When brittle cleavage along a (111) sheet of Re solutes occupying Co lattice sites in cobalt disilicide (CoSi₂) in Fm3̄m, no. 225 (fluorite-type structure, 2.05 Re per nm² or 1 per 4 primitive cells of the plane, neutral cell, cut between atomic planes 1.53 Å apart, with Si outermost on both sides) is calculated with r2SCAN meta-GGA (remark: not checked against measurements), the change in the work of rigid separation from the pure host value, per rhenium atom is -0.50 eV, the ideal cleavage strength (rigid separation) is 29.4 GPa and the change in peak cohesive stress (σ_max − σ_max,pure)/σ_max,pure is -4.4 %.